Calculated properties

Heusler Co2MnSn(110) on rock-salt GdSb(100), lattice match 2 by r2SCAN+rVV10 -> W_sep 1.67 J m-2, shortest distance across the interface 2.56 Å, V_CPD 0.479 eV
tetragonal Cu2HgGeS4(001) on tetragonal InGaP2(001) [zincblende (100)] by r2SCAN+rVV10 -> W_sep 1.49 J m-2, shortest distance across the interface 2.24 Å, interface dipole potential -0.250 eV
bilayer with ZrNCl on top of PtTeS by r2SCAN+rVV10 with HSE06 band edges (remark: this method failed a lab check: barrier for holes) -> band offset VBM(PtTeS) − VBM(ZrNCl) 0.886 eV
Fm-3m K2PtCl6(100) on P42/nmc HfO2(001) by r2SCAN+rVV10 with HSE06 band edges -> band offset VBM(K2PtCl6) − VBM(HfO2) 0.884 eV, band offset CBM(K2PtCl6) − CBM(HfO2) -2.50 eV
bilayer with CdI2 on top of HfSeS by r2SCAN+rVV10 with HSE06 band edges -> band offset CBM(CdI2) − CBM(HfSeS) 1.18 eV
interface between Bi(0001) and Sc2Si2O7(111) (thortveitite structure) by r2SCAN+rVV10 (remark: this method failed a lab check: a work of adhesion's change between two substrates) -> W_sep 0.310 J m-2, work of adhesion W_ad (at most 2γ_metal) 0.310 J m-2, equilibrium contact angle 90.3 deg
hexagonal MoTe2(0001) with a trigonal Nd2O2Se(0001) overlayer by r2SCAN+rVV10 with HSE06 band edges (remark: 4f levels left out) -> band offset VBM(Nd2O2Se) − VBM(MoTe2) 0.151 eV, band offset CBM(Nd2O2Se) − CBM(MoTe2) 1.93 eV
cubic InAs(110) with a cubic Na2Se(111) overlayer by r2SCAN+rVV10 with HSE06 band edges -> band offset VBM(Na2Se) − VBM(InAs) -1.23 eV, band offset CBM(Na2Se) − CBM(InAs) 1.42 eV
Ni(111) on HfO2(210) (polar orthorhombic hafnia structure) by r2SCAN+rVV10 -> vertical distance across the interface 1.61 Å
cubic TiC(100) on cubic ZnS(110) by r2SCAN+rVV10 (remark: this method failed a lab check: work of separation) -> W_sep 0.550 J m-2
hexagonal Cr2AlC(0001) on hexagonal CdS(0001)A by r2SCAN+rVV10 -> shortest distance across the interface 2.25 Å, interface dipole potential 0.459 eV
cubic LaMg2(111) on fcc Cu(100), lattice match 4 by r2SCAN+rVV10 -> W_sep 2.41 J m-2, shortest distance across the interface 2.54 Å, V_CPD -1.47 eV
rhombohedral LaAlO3(10-14) with an orthorhombic Rh2O3(010) overlayer, lattice match 2 by r2SCAN+rVV10 with HSE06 band edges -> band offset VBM(Rh2O3) − VBM(LaAlO3) 1.67 eV, band offset CBM(Rh2O3) − CBM(LaAlO3) -1.01 eV
Pmc21 AlGaN2(100) [wurtzite (11-20)] on R-3c Fe2O3(01-12) by r2SCAN+rVV10 -> W_sep 3.24 J m-2, shortest distance across the interface 1.80 Å, interface dipole potential -0.168 eV
I4/mmm WSi2(101) on R-3c Al2O3(0001) by r2SCAN+rVV10 with HSE06 band edges (remark: this method failed a lab check: a barrier's change between two metals on one substrate) -> electron injection barrier 4.53 eV, hole injection barrier 3.67 eV
Au3Nb in contact with amorphous HfSiO4 by r2SCAN (remark: a learned potential made the glass) -> Φ_m,vac (separated metal slab) 4.68 eV, unrelaxed work of separation 0.410 J m-2